monoclinic Ru₃WO₈ (space group P2/m), +4.5% biaxial (001) strain at constant perpendicular cell length
functional: DFT (r2SCAN)
remark: doubtful: the average over energy may be far from the value at the Fermi level itself, and can even change the other way
electronic density of states near the Fermi level (within about 0.4 eV): 0.596 states/eV per atom

hexagonal AlTi₆SiC₄ (space group P6̄m2), at a pressure of 4 GPa
functional: DFT (PBE)
electronic density of states near the Fermi level (within about 0.4 eV): 0.310 states/eV per atom

monoclinic ordered WSe₀.₂₅Te₁.₇₅ (space group Pm), biaxial ε_∥ = +4.5%, (001) plane
functional: r²SCAN+D3(BJ)
electronic density of states near the Fermi level (within about 0.4 eV): 0.315 states/eV per atom
total energy per atom referenced to zero strain: 49.58 meV atom⁻¹
average in-plane normal stress (+ tensile, − compressive): 6.327 GPa

rhombohedral RuIr (space group R3̄m), with the lattice vectors of IrCo
functional: DFT (PBEsol)
electronic density of states near the Fermi level (within about 0.4 eV): 0.784 states/eV per atom